Simulation summary

Within r2SCAN, averaged at 300 K, orthorhombic AgInS$_{2}$ is found to have an avg. m$_{h}$* of 1.13 m0.

Within r2SCAN, averaged at 300 K, rhombohedral NaBi(BO$_{3}$)$_{2}$ [R-3] is found to have an avg. m$_{h}$* of 4.98 m0.

Within r2SCAN, averaged at 300 K, tetragonal NiTiN$_{2}$ [I4$_{1}$/amd] is found to have an avg. m$_{h}$* of 0.75 m0.

Within a calculation of effective masses (r2SCAN on HSE06's structure, without spin-orbit coupling), KBiO2 [C2/c] is found to have an avg. m$_{h}$* of 1.50 m0, a smallest principal effective mass of holes of 0.72 m0, a largest principal effective mass of holes of 5.25 m0, a hole DOS mass of 1.95 m0, a separation ΔE between the top valence band and the next lower band at the hole band edge of 0.90 eV and a minimum splitting between the top two valence bands near the VBM of 0.75 eV.

Within r2SCAN, averaged at 300 K, H3Br4O2Cl [P1] is found to have an avg. m$_{h}$* of 3.79 m0.

cubic IrAsTe [P2$_{1}$3] was studied in r2SCAN+rVV10, averaged at 300 K, where its avg. m$_{h}$* equals 0.36 m0.

Within r2SCAN, averaged at 300 K, Gd2OsO7 [Cmcm] is found to have an avg. m$_{h}$* of 1.60 m0.

trigonal Tl$_{4}$PbO$_{3}$ [P3m1] was studied in r2SCAN, averaged at 300 K, where its avg. m$_{h}$* equals 1.31 m0.